DFT results

Sn2Si4GeC in Pm, #6, at 3 GPa
functional: r2SCAN
longest Si bond length in the first coordination shell: 2.601 Å
relative volume change: -3.307 %

C52H62Si2 in P-1, #2, at 3 GPa
functional: r2SCAN+D3(BJ)
longest Si bond length in the first coordination shell: 1.881 Å
relative volume change: -14.13 %

UCo5Si3 in P4/mmm, +2.25% biaxial strain in the (001) plane, other dimensions held
functional: PBEsol
remark: doubtful
longest Si bond length in the first coordination shell: 2.549 Å

orthorhombic inverse perovskite Sr3SiO, +1.2% biaxial strain in the (001) plane
functional: r2SCAN
longest Si bond length in the first coordination shell: 3.561 Å
out-of-plane strain normal to (001): -0.756 %

Sc2Nb2Fe2SiGe3 in Cm, +0.75% biaxial strain in the (100) plane
functional: r2SCAN
longest Si bond length in the first coordination shell: 2.778 Å
out-of-plane strain normal to (100): -0.563 %

ZrPdSi in Pnma, #62, at 2 GPa
functional: r2SCAN
longest Si bond length in the first coordination shell: 2.824 Å
relative volume change: -1.139 %

TiCoRhSi in Cmmm, #65
functional: r2SCAN
longest Si bond length in the first coordination shell: 2.890 Å

Ti4MoSi3 in Cmmm, #65
functional: r2SCAN
longest Si bond length in the first coordination shell: 3.038 Å

Sc2MnCuSi4 in Amm2, #38, -2.4% biaxial strain in the (001) plane
functional: r2SCAN
longest Si bond length in the first coordination shell: 3.126 Å
out-of-plane strain normal to (001): 1.606 %

Rb2Si2Se5 in C2/c, #15, -2.4% biaxial strain in the (001) plane
functional: r2SCAN
longest Si bond length in the first coordination shell: 2.319 Å
out-of-plane strain normal to (001): 1.470 %

silicon dioxide (SiO2) in P2_12_12_1, #19, +2% biaxial strain in the (010) plane
functional: r2SCAN
longest Si bond length in the first coordination shell: 1.613 Å

Si7C in Pm, #6, +2% biaxial strain in the (100) plane
functional: r2SCAN
longest Si bond length in the first coordination shell: 2.484 Å
out-of-plane strain normal to (100): -0.509 %

Na4MgSi2Se6 in C2, #5, -1% uniaxial strain along [100]
functional: HSE06
longest Si bond length in the first coordination shell: 2.312 Å
mean ε_trans: 0.248 %

TiIrSi in Pnma, #62, at 15 GPa
functional: r2SCAN
longest Si bond length in the first coordination shell: 2.666 Å
relative volume change: -5.703 %

Zn2Si2PSb2As in C2, +1.5% biaxial strain in the (001) plane
functional: HSE06
longest Si bond length in the first coordination shell: 2.571 Å
out-of-plane strain normal to (001): -1.031 %

ordered WGe0.75Si1.25 in Cm, #8, +2.4% biaxial strain in the (010) plane
functional: r2SCAN
longest Si bond length in the first coordination shell: 2.783 Å
out-of-plane strain normal to (010): -0.793 %

Pd2Pt6Si in Immm, -0.5% uniaxial strain along [010]
functional: r2SCAN
longest Si bond length in the first coordination shell: 2.737 Å
mean ε_trans: 0.190 %

X2-YSO, +1% biaxial strain in the (010) plane
functional: r2SCAN
longest Si bond length in the first coordination shell: 1.647 Å
out-of-plane strain normal to (010): -0.460 %

Ge6Si5C5 in Cm, #8, at 2 GPa
functional: PBEsol
longest Si bond length in the first coordination shell: 1.943 Å
relative volume change: -1.839 %

thortveitite-type indium disilicate, -1% uniaxial strain along [001]
functional: PBEsol
longest Si bond length in the first coordination shell: 1.644 Å
mean ε_trans: 0.353 %

Si3Ge4 in C2/m, #12, at 4 GPa
functional: r2SCAN
longest Si bond length in the first coordination shell: 2.372 Å
relative volume change: -4.266 %

Ag2HgSiS4 in Pmn2_1, #31, -3% biaxial strain in the (001) plane
functional: HSE06
longest Si bond length in the first coordination shell: 2.125 Å
out-of-plane strain normal to (001): 2.536 %

wurtzite-kesterite Ag2ZnSiS4, +1% uniaxial strain along [001]
functional: HSE06
longest Si bond length in the first coordination shell: 2.135 Å
mean ε_trans: -0.332 %

Ga2SiO5 in Pnma, #62, at 3 GPa
functional: r2SCAN
longest Si bond length in the first coordination shell: 1.641 Å
relative volume change: -1.882 %